We ran r2SCAN+rVV10 on Cs$_{2}$ZnCrS$_{4}$ [#70] and found that its m$_{h}$* along b is 9.9 m_e, its a-axis hole effective mass is 26 m_e and its m$_{h}$* along c is 38 m_e.